## Ce-substituted Pca2₁ Hf0.5Zr0.5O2, 6.25% of cation sites, (111) thin film, in-plane biaxial strain +2%, one Hf15Zr15Ce2O64 quasirandom supercell, homogeneous ferroelectric switching with the path passing through the tetragonal polymorph
r2SCAN+rVV10 results
remark: not checked against measurements; the tetragonal structure is distorted
polarization reversal barrier: 36.2 meV per formula unit
ΔE between final and initial polarization states, E_final − E_initial, with dopants kept on their original sites: -4.3 meV per formula unit
spontaneous polarisation along c, taken as half the switched charge: 45.7 μC/cm2
spontaneous polarization Ps perpendicular to the film plane: 26.0 μC/cm2

## wurtzite GaN [P63mc], Ga on N's site, net spin 2 μB at charge +2 and 3 μB at charge +1
DD-r2SCAN + one-dimensional multiphonon theory with HSE06 coupling results
remark: the carrier changes its orbital on the way; from an extrapolated curve; such values missed their lab check badly, and real capture can be far faster
σp (direct multiphonon, 300 K, q = +1): 2.2e-21 cm²

## hydroxylated m-HfO2(-111) slab with 2.3 singly coordinated and 2.3 bridge-bonded OH groups per nm² of surface, C atom (in C2H7N, which has no bond to the surface; bonded to 3 H and N; one of 2 alike) of reacted Zr(NMe2)4 (split into C6H18N3Zr (on Hf and O) and C2H7N (with H from the slab, with no bond to the surface)), adsorption density 0.76 nm⁻²
r2SCAN ΔSCF on r2SCAN+rVV10 geometries results
remark: not checked against measurements; other products may be lower
carbon 1s binding energy minus that of carbon bonded to 3 hydrogen atoms and one nitrogen atom in gaseous Zr(NMe2)4: -0.20 eV
C 1s initial-state CLS (vs. C bonded to 3 H and N in gas-phase TDMAZr): 0.45 eV
final-state (screening) part of the C 1s shift (relative to C bonded to 3 H and N in gaseous Zr(NMe2)4): -0.65 eV

## tetragonal La2InGe2 [P4/mbm, tetragonal], after r2SCAN structural relaxation
HSE06 + Boltzmann transport with a constant mean free path results
remark: the same calculation in r2SCAN missed its lab check; the mean Hall coefficient's sign depends on the scattering that is assumed; so anisotropic that a polycrystal's value can lie far from the mean
weak-field ordinary Hall coefficient at 295 K with the magnetic field along the a axis: -0.892 ×10⁻¹⁰ m³/C
weak-field ordinary Hall constant at 295 K for a c-axis field (positive if hole-like): 5.37 ×10⁻¹⁰ m³/C
direction-averaged ordinary low-field Hall coefficient RH at 295 K (negative for electrons): 1.20 ×10⁻¹⁰ m³/C